DFT results

monoclinic ordered In0.75Al0.25P0.75Sb0.25 (space group Pm, monoclinic) | r2SCAN | theoretical maximum bandgap in the neighbourhood of the Fermi energy: 0.242 eV | theoretical E_gap (HOMO-LUMO): 0.242 eV